DFT results

Task: estimate the DFT-PBEsol result for zinc selenide (space group R3m).
Answer: lowest q = 0 optical phonon frequency ν_opt (minus sign if imaginary) 47.97 cm-1